Q: What does r2SCAN give for an ordered substitutional alloy with Mn occupying 1/16 of the Ru sites in Ru (No. 194) (cell formula Ru15Mn, SG P-6m2, charge 0, tensile axis [0001], other σij = 0)?
A: The spacing of the Ru-Ru neighbours stretched most by the load at 0% strain in tension is 2.644 Å, the spacing of the Ru-Ru neighbours stretched most by the load at 1% strain in tension is 2.660 Å, the spacing of the Ru-Ru neighbours stretched most by the load at 2.5% strain in tension is 2.685 Å, the spacing of the Ru-Ru neighbours stretched most by the load at 5% strain in tension is 2.730 Å, the spacing of the Ru-Ru neighbours stretched most by the load at 7.5% strain in tension is 2.794 Å and the spacing of the Ru-Ru neighbours stretched most by the load at 8.8% strain in tension is 2.851 Å.

Task: estimate the r2SCAN result for RuSi (Pm-3m) (in biaxial tension in (110), equal strains in the plane, free along its normal) (remark: run without spin, though a magnetic state lies lower at the highest stress).
Answer: length of the most stretched Ru–Ru bond at 0% biaxial strain 2.913 Å, length of the most stretched Ru–Ru bond at 0.8% biaxial strain 2.936 Å, length of the most stretched Ru–Ru bond at 2% biaxial strain 2.971 Å and length of the most stretched Ru–Ru bond at 4% biaxial strain 3.030 Å